Relaxed structures from a DFT study of the hcp Ru(0001) / AlNi-terminated Cmmm Ni5Al3(001) junction

They can include metastable forms and reference structures, such as a clean host or a free molecule. Learned potentials proposed many of the starting structures, and made any amorphous part.

The stack (36 Al, 60 Ni and 75 Ru atoms), relaxed in r2SCAN under constraints:
171
Lattice="9.826 0 0 0.7694 9.7881 0 0 0 34" pbc="T T F"
Ru 8.327 0.43 6.5
Ru 1.172 1.083 6.5
Ru 3.844 1.735 6.5
Ru 6.515 2.388 6.5
Ru 9.187 3.04 6.5
Ru 2.032 3.693 6.5
Ru 4.704 4.346 6.5
Ru 7.376 4.998 6.5
Ru 10.047 5.651 6.5
Ru 2.893 6.303 6.5
Ru 5.564 6.956 6.5
Ru 8.236 7.608 6.5
Ru 1.081 8.261 6.5
Ru 3.753 8.913 6.5
Ru 6.424 9.566 6.5
Ru 0.005 0.005 8.624
Ru 2.677 0.657 8.624
Ru 5.348 1.31 8.624
Ru 8.02 1.962 8.624
Ru 0.865 2.615 8.624
Ru 3.537 3.267 8.624
Ru 6.208 3.92 8.624
Ru 8.88 4.572 8.624
Ru 1.726 5.225 8.624
Ru 4.397 5.878 8.624
Ru 7.069 6.53 8.624
Ru 9.74 7.183 8.624
Ru 2.586 7.835 8.624
Ru 5.257 8.488 8.624
Ru 7.929 9.14 8.624
Ru 8.328 0.427 10.743
Ru 3.845 1.725 10.744
Ru 6.528 2.395 10.739
Ru 9.205 3.049 10.742
Ru 4.706 4.342 10.743
Ru 7.39 5.009 10.742
Ru 6.419 9.563 10.744
Ru 1.167 1.072 10.75
Ru 2.036 3.692 10.75
Ru 10.054 5.652 10.763
Ru 2.889 6.294 10.765
Ru 5.558 6.946 10.751
Ru 8.24 7.606 10.75
Ru 1.077 8.252 10.765
Ru 3.743 8.899 10.767
Ru 8.051 1.978 12.837
Ru 3.536 3.246 12.849
Ru 6.228 3.946 12.837
Ru 7.91 9.138 12.849
Ru 2.667 0.64 12.867
Ru 5.364 1.322 12.863
Ru 0.885 2.617 12.882
Ru 8.903 4.591 12.897
Ru 1.72 5.205 12.902
Ru 4.38 5.846 12.895
Ru 7.075 6.545 12.881
Ru 9.723 7.175 12.902
Ru 2.555 7.804 12.913
Ru 5.242 8.476 12.868
Ru 10.571 9.776 12.894
Ru 1.167 1.002 14.932
Ru 3.844 1.667 14.911
Ru 6.629 2.488 14.933
Ru 9.216 3.023 14.942
Ru 7.364 5.023 14.942
Ru 5.486 6.952 14.932
Ru 6.361 9.568 14.911
Ru 8.208 0.45 14.951
Ru 2.076 3.624 14.983
Ru 4.718 4.222 14.95
Ru 10.055 5.652 15.014
Ru 8.175 7.653 14.983
Ru 1.024 8.273 15.05
Ru 3.689 8.851 14.986
Ru 2.903 6.241 15.05
Al 3.998 0.058 17.099
Ni 8.386 2.146 17.142
Al 1.092 2.237 17.114
Ni 3.606 2.675 17.144
Ni 6.42 4.265 17.14
Al 8.942 4.628 17.084
Al 6.713 6.781 17.114
Ni 7.349 9.248 17.142
Al 5.945 1.854 17.171
Ni 1.623 4.695 17.186
Al 4.081 5.075 17.178
Al 1.779 7.087 17.191
Ni 9.206 7.12 17.185
Ni 4.228 7.448 17.161
Ni 2.332 9.497 17.161
Al 9.78 9.54 17.178
Ni 0.1 1.004 19.027
Ni 2.559 1.131 19.015
Al 7.512 3.308 19.032
Ni 9.962 3.466 19.034
Ni 7.865 5.736 19.035
Ni 5.405 5.889 19.026
Ni 5.726 8.329 19.016
Ni 7.455 0.858 19.081
Ni 4.987 0.973 19.097
Ni 5.064 3.439 19.082
Al 2.6 3.59 19.061
Ni 0.479 5.886 19.068
Ni 2.93 6.024 19.113
Al 8.182 8.18 19.062
Ni 0.811 8.316 19.113
Al 3.269 8.461 19.073
Al 1.216 2.103 20.923
Ni 8.613 2.321 20.928
Ni 3.694 2.393 20.927
Ni 6.615 4.478 20.93
Al 9.104 4.777 20.944
Al 4.207 4.853 20.934
Al 6.591 6.914 20.922
Ni 4.192 7.297 20.942
Ni 7.073 9.361 20.928
Ni 2.179 9.471 20.942
Al 9.567 9.681 20.934
Al 6.127 2.025 20.952
Ni 1.696 4.564 20.978
Al 1.679 6.992 20.967
Ni 9.085 7.203 20.977
Al 4.655 9.742 20.968
Ni 0.095 0.996 22.811
Ni 2.549 1.018 22.822
Ni 5.009 0.991 22.832
Ni 7.465 0.968 22.814
Ni 5.177 3.44 22.815
Al 7.634 3.417 22.82
Ni 10.091 3.439 22.82
Al 2.727 3.455 22.824
Ni 0.48 5.886 22.819
Ni 2.944 5.906 22.824
Ni 5.397 5.885 22.811
Ni 7.848 5.863 22.821
Ni 0.695 8.339 22.823
Ni 5.613 8.327 22.821
Al 8.058 8.314 22.824
Al 3.155 8.356 22.825
Al 1.258 2.065 24.693
Al 6.171 2.065 24.693
Ni 3.752 2.351 24.693
Ni 8.665 2.351 24.693
Ni 1.738 4.527 24.693
Ni 6.651 4.527 24.693
Al 4.233 4.813 24.693
Al 9.146 4.813 24.693
Al 1.643 6.959 24.693
Al 6.556 6.959 24.693
Ni 4.137 7.245 24.693
Ni 9.05 7.245 24.693
Ni 2.123 9.422 24.693
Ni 7.036 9.422 24.693
Al 4.617 9.707 24.693
Al 9.53 9.707 24.693
Ni 0.097 0.992 26.565
Ni 2.553 0.992 26.565
Ni 5.01 0.992 26.565
Ni 7.466 0.992 26.565
Ni 0.289 3.439 26.565
Al 2.745 3.439 26.565
Ni 5.202 3.439 26.565
Al 7.658 3.439 26.565
Ni 0.481 5.886 26.565
Ni 2.938 5.886 26.565
Ni 5.394 5.886 26.565
Ni 7.851 5.886 26.565
Ni 0.674 8.333 26.565
Al 3.13 8.333 26.565
Ni 5.587 8.333 26.565
Al 8.043 8.333 26.565

The stack (36 Al, 60 Ni and 75 Ru atoms), relaxed in r2SCAN under constraints:
171
Lattice="9.826 0 0 0.7694 9.7881 0 0 0 34" pbc="T T F"
Ru 8.327 0.43 6.5
Ru 1.172 1.083 6.5
Ru 3.844 1.735 6.5
Ru 6.515 2.388 6.5
Ru 9.187 3.04 6.5
Ru 2.032 3.693 6.5
Ru 4.704 4.346 6.5
Ru 7.376 4.998 6.5
Ru 10.047 5.651 6.5
Ru 2.893 6.303 6.5
Ru 5.564 6.956 6.5
Ru 8.236 7.608 6.5
Ru 1.081 8.261 6.5
Ru 3.753 8.913 6.5
Ru 6.424 9.566 6.5
Ru 0.005 0.005 8.624
Ru 2.677 0.657 8.624
Ru 5.348 1.31 8.624
Ru 8.02 1.962 8.624
Ru 0.865 2.615 8.624
Ru 3.537 3.267 8.624
Ru 6.208 3.92 8.624
Ru 8.88 4.572 8.624
Ru 1.726 5.225 8.624
Ru 4.397 5.878 8.624
Ru 7.069 6.53 8.624
Ru 9.74 7.183 8.624
Ru 2.586 7.835 8.624
Ru 5.257 8.488 8.624
Ru 7.929 9.14 8.624
Ru 1.178 1.082 10.746
Ru 2.034 3.686 10.746
Ru 2.895 6.299 10.741
Ru 5.564 6.949 10.745
Ru 8.24 7.606 10.747
Ru 1.086 8.259 10.744
Ru 3.772 8.926 10.733
Ru 6.432 9.567 10.747
Ru 8.332 0.427 10.754
Ru 3.854 1.739 10.756
Ru 6.519 2.385 10.761
Ru 9.181 3.026 10.765
Ru 4.706 4.34 10.758
Ru 7.37 4.986 10.767
Ru 10.033 5.635 10.75
Ru 2.631 7.863 12.816
Ru 0.012 0.005 12.874
Ru 2.704 0.673 12.883
Ru 5.353 1.307 12.888
Ru 8.003 1.933 12.907
Ru 0.862 2.606 12.887
Ru 3.531 3.271 12.876
Ru 6.194 3.907 12.921
Ru 8.851 4.536 12.883
Ru 1.704 5.207 12.851
Ru 4.392 5.875 12.87
Ru 7.068 6.527 12.87
Ru 9.733 7.163 12.867
Ru 5.275 8.5 12.872
Ru 7.934 9.132 12.857
Ru 1.151 1.07 14.937
Ru 1.993 3.707 14.937
Ru 10.009 5.617 14.933
Ru 2.783 6.327 14.904
Ru 5.552 6.911 14.928
Ru 8.235 7.573 14.923
Ru 1.143 8.217 14.9
Ru 3.763 8.924 14.937
Ru 8.367 0.334 15.023
Ru 3.859 1.773 14.993
Ru 9.148 2.982 14.994
Ru 4.636 4.39 15.027
Ru 7.322 4.986 14.997
Ru 6.443 9.534 14.978
Ru 6.499 2.368 15.057
Al 2.711 1.003 17.089
Al 0.485 3.653 17.114
Al 3.644 5.923 17.142
Al 8.442 6.202 17.107
Al 5.331 8.318 17.084
Ni 7.775 8.745 17.123
Ni 5.2 0.973 17.161
Ni 0.195 1.146 17.21
Al 7.632 1.37 17.186
Al 5.406 3.375 17.195
Ni 3.009 3.511 17.19
Ni 7.826 3.766 17.173
Ni 5.997 5.793 17.153
Ni 1.149 6.176 17.167
Ni 2.806 8.291 17.154
Al 10.131 8.547 17.156
Ni 1.606 2.33 18.999
Ni 8.967 2.447 19.049
Al 1.97 4.79 19.013
Ni 9.338 4.87 19.031
Ni 4.446 7.163 19.039
Ni 6.902 7.257 19.023
Ni 4.453 9.622 19.026
Al 1.997 9.666 19.017
Ni 8.599 0.009 19.093
Ni 4.067 2.254 19.051
Ni 6.516 2.359 19.127
Ni 4.418 4.694 19.094
Al 6.883 4.791 19.08
Ni 9.362 7.323 19.053
Al 6.906 9.722 19.07
Ni 1.99 7.231 19.169
Ni 0.359 1.002 20.933
Al 2.843 1.256 20.919
Al 0.362 3.434 20.916
Ni 2.844 3.687 20.933
Ni 0.842 5.875 20.943
Ni 5.766 5.865 20.929
Al 8.245 6.208 20.938
Al 5.554 8.287 20.933
Ni 3.133 8.601 20.939
Ni 8.031 8.632 20.923
Ni 5.258 0.96 20.98
Al 7.766 1.315 20.962
Al 5.263 3.39 20.963
Ni 7.773 3.745 20.975
Al 3.337 6.148 20.951
Al 10.464 8.332 20.956
Ni 1.602 2.347 22.812
Ni 4.052 2.336 22.812
Ni 6.515 2.351 22.835
Ni 8.979 2.363 22.811
Al 1.823 4.788 22.818
Ni 4.279 4.783 22.816
Al 6.734 4.806 22.829
Ni 9.197 4.805 22.821
Ni 1.988 7.24 22.818
Ni 4.444 7.234 22.822
Ni 6.9 7.245 22.817
Ni 9.356 7.252 22.824
Al 2.152 9.693 22.818
Ni 4.604 9.681 22.821
Al 7.067 9.683 22.829
Ni 9.521 9.704 22.816
Ni 0.403 0.99 24.691
Ni 5.316 0.99 24.691
Al 2.897 1.276 24.691
Al 7.81 1.276 24.691
Al 0.308 3.422 24.691
Al 5.221 3.422 24.691
Ni 2.802 3.708 24.691
Ni 7.715 3.708 24.691
Ni 0.788 5.885 24.691
Ni 5.701 5.885 24.691
Al 3.282 6.17 24.691
Al 8.195 6.17 24.691
Al 0.693 8.316 24.691
Al 5.606 8.316 24.691
Ni 3.187 8.602 24.691
Ni 8.1 8.602 24.691
Ni 1.603 2.349 26.563
Ni 4.059 2.349 26.563
Ni 6.516 2.349 26.563
Ni 8.972 2.349 26.563
Al 1.795 4.796 26.563
Ni 4.251 4.796 26.563
Al 6.708 4.796 26.563
Ni 9.165 4.796 26.563
Ni 1.987 7.243 26.563
Ni 4.444 7.243 26.563
Ni 6.9 7.243 26.563
Ni 9.357 7.243 26.563
Al 2.18 9.69 26.563
Ni 4.636 9.69 26.563
Al 7.093 9.69 26.563
Ni 9.549 9.69 26.563

The stack (36 Al, 60 Ni and 75 Ru atoms), relaxed in r2SCAN under constraints:
171
Lattice="9.826 0 0 0.7694 9.7881 0 0 0 34" pbc="T T F"
Ru 8.327 0.43 6.5
Ru 1.172 1.083 6.5
Ru 3.844 1.735 6.5
Ru 6.515 2.388 6.5
Ru 9.187 3.04 6.5
Ru 2.032 3.693 6.5
Ru 4.704 4.346 6.5
Ru 7.376 4.998 6.5
Ru 10.047 5.651 6.5
Ru 2.893 6.303 6.5
Ru 5.564 6.956 6.5
Ru 8.236 7.608 6.5
Ru 1.081 8.261 6.5
Ru 3.753 8.913 6.5
Ru 6.424 9.566 6.5
Ru 0.005 0.005 8.624
Ru 2.677 0.657 8.624
Ru 5.348 1.31 8.624
Ru 8.02 1.962 8.624
Ru 0.865 2.615 8.624
Ru 3.537 3.267 8.624
Ru 6.208 3.92 8.624
Ru 8.88 4.572 8.624
Ru 1.726 5.225 8.624
Ru 4.397 5.878 8.624
Ru 7.069 6.53 8.624
Ru 9.74 7.183 8.624
Ru 2.586 7.835 8.624
Ru 5.257 8.488 8.624
Ru 7.929 9.14 8.624
Ru 8.336 0.431 10.736
Ru 1.185 1.089 10.739
Ru 9.196 3.043 10.747
Ru 8.231 7.599 10.75
Ru 1.084 8.261 10.739
Ru 3.76 8.914 10.744
Ru 3.857 1.738 10.753
Ru 6.515 2.381 10.762
Ru 2.042 3.699 10.754
Ru 4.699 4.336 10.766
Ru 7.367 4.979 10.754
Ru 10.052 5.649 10.751
Ru 2.89 6.295 10.765
Ru 5.55 6.942 10.757
Ru 6.429 9.563 10.752
Ru 0.034 0.029 12.849
Ru 2.695 0.666 12.849
Ru 9.742 7.194 12.849
Ru 7.954 9.145 12.848
Ru 5.354 1.304 12.897
Ru 8.039 1.963 12.87
Ru 0.884 2.627 12.851
Ru 3.532 3.259 12.919
Ru 6.183 3.884 12.9
Ru 8.877 4.572 12.875
Ru 1.723 5.229 12.908
Ru 4.366 5.846 12.898
Ru 7.027 6.482 12.857
Ru 2.585 7.844 12.867
Ru 5.251 8.475 12.874
Ru 8.337 0.422 14.915
Ru 9.204 3.038 14.926
Ru 7.357 4.958 14.943
Ru 5.533 6.942 14.95
Ru 8.107 7.519 14.911
Ru 1.055 8.26 14.912
Ru 3.735 8.909 14.921
Ru 6.502 9.499 14.946
Ru 1.214 1.111 14.966
Ru 3.871 1.679 15.035
Ru 6.537 2.309 14.996
Ru 1.988 3.711 15.04
Ru 4.671 4.306 15.03
Ru 9.995 5.74 14.975
Ru 2.819 6.329 15.001
Al 0.149 0.102 17.073
Ni 2.592 0.458 17.134
Ni 0.717 2.509 17.139
Al 8.059 3.042 17.139
Al 5.818 5.327 17.107
Al 3.91 7.733 17.131
Ni 6.432 7.826 17.146
Al 4.974 0.437 17.179
Ni 7.416 0.53 17.186
Ni 5.564 2.841 17.212
Al 3.17 2.891 17.169
Al 0.891 4.901 17.192
Ni 3.335 5.288 17.201
Ni 8.329 5.561 17.169
Ni 1.427 7.3 17.154
Al 8.907 7.94 17.174
Ni 9.045 1.58 19.011
Ni 9.381 4.022 19.024
Ni 6.918 4.167 19.038
Al 7.273 6.599 19.037
Ni 2.393 8.825 19.019
Ni 4.858 8.956 19.035
Al 1.673 1.492 19.056
Ni 4.125 1.648 19.11
Al 6.588 1.714 19.06
Ni 2.03 3.92 19.114
Ni 4.472 4.073 19.075
Al 2.367 6.362 19.082
Ni 4.824 6.491 19.058
Ni 9.728 6.469 19.079
Ni 9.784 8.945 19.087
Ni 7.319 9.036 19.118
Al 5.206 0.254 20.941
Ni 2.768 0.48 20.937
Ni 7.705 0.558 20.935
Ni 0.762 2.629 20.942
Al 8.188 3.002 20.919
Al 0.755 5.072 20.937
Al 5.683 5.151 20.948
Ni 8.173 5.438 20.935
Ni 1.258 7.54 20.928
Ni 6.167 7.607 20.941
Al 3.738 7.848 20.93
Al 0.298 0.187 20.961
Ni 5.692 2.726 20.971
Al 3.27 2.953 20.974
Ni 3.265 5.378 20.99
Al 8.656 7.893 20.954
Al 1.796 1.578 22.826
Ni 4.256 1.597 22.824
Al 6.719 1.616 22.824
Ni 9.166 1.599 22.822
Ni 2.011 4.028 22.829
Ni 4.477 4.048 22.822
Ni 9.385 4.039 22.81
Ni 6.935 4.064 22.821
Al 2.227 6.481 22.827
Ni 4.692 6.496 22.824
Al 7.149 6.509 22.822
Ni 9.605 6.485 22.816
Ni 2.403 8.918 22.822
Ni 4.857 8.94 22.816
Ni 9.77 8.936 22.832
Ni 7.314 8.959 22.818
Al 0.337 0.223 24.693
Al 5.25 0.223 24.693
Ni 2.831 0.509 24.693
Ni 7.744 0.509 24.693
Ni 0.817 2.685 24.693
Ni 5.73 2.685 24.693
Al 3.311 2.971 24.693
Al 8.224 2.971 24.693
Al 0.722 5.117 24.693
Al 5.635 5.117 24.693
Ni 3.216 5.403 24.693
Ni 8.129 5.403 24.693
Ni 1.202 7.579 24.693
Ni 6.115 7.579 24.693
Al 3.696 7.865 24.693
Al 8.609 7.865 24.693
Al 1.824 1.597 26.566
Ni 4.28 1.597 26.566
Al 6.737 1.597 26.566
Ni 9.194 1.597 26.566
Ni 2.016 4.044 26.566
Ni 4.473 4.044 26.566
Ni 6.929 4.044 26.566
Ni 9.386 4.044 26.566
Al 2.209 6.491 26.566
Ni 4.665 6.491 26.566
Al 7.122 6.491 26.566
Ni 9.578 6.491 26.566
Ni 2.401 8.938 26.566
Ni 4.858 8.938 26.566
Ni 7.314 8.938 26.566
Ni 9.771 8.938 26.566

One of the parted halves (75 Ru atoms), relaxed in r2SCAN with the first 30 atoms held:
75
Lattice="9.826 0 0 0.7694 9.7881 0 0 0 34" pbc="T T F"
Ru 8.327 0.43 6.5
Ru 1.172 1.083 6.5
Ru 3.844 1.735 6.5
Ru 6.515 2.388 6.5
Ru 9.187 3.04 6.5
Ru 2.032 3.693 6.5
Ru 4.704 4.346 6.5
Ru 7.376 4.998 6.5
Ru 10.047 5.651 6.5
Ru 2.893 6.303 6.5
Ru 5.564 6.956 6.5
Ru 8.236 7.608 6.5
Ru 1.081 8.261 6.5
Ru 3.753 8.913 6.5
Ru 6.424 9.566 6.5
Ru 0.005 0.005 8.624
Ru 2.677 0.657 8.624
Ru 5.348 1.31 8.624
Ru 8.02 1.962 8.624
Ru 0.865 2.615 8.624
Ru 3.537 3.267 8.624
Ru 6.208 3.92 8.624
Ru 8.88 4.572 8.624
Ru 1.726 5.225 8.624
Ru 4.397 5.878 8.624
Ru 7.069 6.53 8.624
Ru 9.74 7.183 8.624
Ru 2.586 7.835 8.624
Ru 5.257 8.488 8.624
Ru 7.929 9.14 8.624
Ru 8.329 0.427 10.748
Ru 1.174 1.079 10.748
Ru 3.846 1.733 10.748
Ru 6.517 2.385 10.748
Ru 9.189 3.038 10.748
Ru 2.035 3.69 10.748
Ru 4.706 4.342 10.748
Ru 7.378 4.995 10.748
Ru 10.049 5.647 10.748
Ru 2.894 6.3 10.748
Ru 5.566 6.953 10.748
Ru 8.238 7.605 10.748
Ru 1.084 8.258 10.748
Ru 3.756 8.911 10.748
Ru 6.426 9.563 10.748
Ru 0.002 0.003 12.889
Ru 2.675 0.656 12.89
Ru 5.346 1.308 12.889
Ru 8.018 1.961 12.89
Ru 0.863 2.613 12.889
Ru 3.535 3.266 12.889
Ru 6.206 3.918 12.889
Ru 8.878 4.571 12.889
Ru 1.723 5.223 12.89
Ru 4.394 5.876 12.888
Ru 7.066 6.528 12.89
Ru 9.738 7.181 12.888
Ru 2.584 7.834 12.89
Ru 5.255 8.486 12.889
Ru 7.926 9.138 12.889
Ru 8.316 0.42 14.93
Ru 1.162 1.071 14.93
Ru 3.835 1.725 14.93
Ru 6.504 2.375 14.93
Ru 9.18 3.032 14.93
Ru 2.022 3.681 14.93
Ru 4.697 4.338 14.931
Ru 7.365 4.987 14.931
Ru 10.039 5.642 14.931
Ru 2.882 6.291 14.93
Ru 5.555 6.944 14.93
Ru 8.225 7.598 14.93
Ru 1.074 8.25 14.931
Ru 3.743 8.905 14.931
Ru 6.417 9.556 14.931

One of the parted halves (36 Al and 60 Ni atoms), relaxed in r2SCAN with the first 32 atoms held:
96
Lattice="9.826 0 0 0.7694 9.7881 0 0 0 34" pbc="T T F"
Al 1.258 2.065 24.693
Al 6.171 2.065 24.693
Ni 3.752 2.351 24.693
Ni 8.665 2.351 24.693
Ni 1.738 4.527 24.693
Ni 6.651 4.527 24.693
Al 4.233 4.813 24.693
Al 9.146 4.813 24.693
Al 1.643 6.959 24.693
Al 6.556 6.959 24.693
Ni 4.137 7.245 24.693
Ni 9.05 7.245 24.693
Ni 2.123 9.422 24.693
Ni 7.036 9.422 24.693
Al 4.617 9.707 24.693
Al 9.53 9.707 24.693
Ni 0.097 0.992 26.565
Ni 2.553 0.992 26.565
Ni 5.01 0.992 26.565
Ni 7.466 0.992 26.565
Ni 0.289 3.439 26.565
Al 2.745 3.439 26.565
Ni 5.202 3.439 26.565
Al 7.658 3.439 26.565
Ni 0.481 5.886 26.565
Ni 2.938 5.886 26.565
Ni 5.394 5.886 26.565
Ni 7.851 5.886 26.565
Ni 0.674 8.333 26.565
Al 3.13 8.333 26.565
Ni 5.587 8.333 26.565
Al 8.043 8.333 26.565
Al 1.281 2.087 17.137
Al 6.194 2.081 17.137
Al 4.21 4.795 17.138
Al 9.123 4.79 17.138
Al 1.667 6.981 17.138
Al 6.579 6.975 17.138
Al 4.595 9.689 17.137
Al 9.508 9.685 17.137
Ni 3.732 2.378 17.278
Ni 8.644 2.373 17.278
Ni 1.76 4.504 17.279
Ni 6.673 4.499 17.278
Ni 4.117 7.272 17.278
Ni 9.03 7.267 17.279
Ni 2.145 9.398 17.279
Ni 7.057 9.392 17.278
Ni 0.097 0.992 19.012
Ni 5.01 0.991 19.012
Ni 0.482 5.886 19.012
Ni 5.395 5.885 19.012
Ni 2.553 0.993 19.083
Ni 7.466 0.989 19.083
Ni 0.289 3.439 19.083
Al 2.746 3.44 19.097
Ni 5.203 3.438 19.083
Al 7.659 3.436 19.097
Ni 2.938 5.887 19.084
Ni 7.851 5.883 19.084
Ni 0.674 8.333 19.083
Al 3.131 8.334 19.097
Ni 5.587 8.332 19.083
Al 8.044 8.331 19.097
Al 1.251 2.058 20.943
Al 6.163 2.056 20.943
Al 4.241 4.821 20.943
Al 9.154 4.819 20.943
Al 1.635 6.952 20.943
Al 6.548 6.95 20.943
Ni 2.123 9.422 20.95
Ni 7.036 9.42 20.95
Al 4.626 9.715 20.943
Al 9.539 9.714 20.943
Ni 8.666 2.35 20.951
Ni 3.753 2.351 20.95
Ni 1.738 4.528 20.95
Ni 6.651 4.526 20.95
Ni 4.138 7.245 20.951
Ni 9.051 7.244 20.951
Ni 0.097 0.992 22.823
Ni 2.553 0.992 22.822
Ni 5.01 0.992 22.823
Ni 7.466 0.991 22.822
Ni 0.289 3.439 22.822
Al 2.745 3.44 22.824
Ni 5.202 3.439 22.822
Al 7.658 3.439 22.824
Ni 0.481 5.886 22.823
Ni 2.938 5.887 22.822
Ni 5.394 5.886 22.823
Ni 7.851 5.886 22.822
Ni 0.674 8.333 22.822
Al 3.13 8.334 22.824
Ni 5.587 8.333 22.822
Al 8.043 8.333 22.824
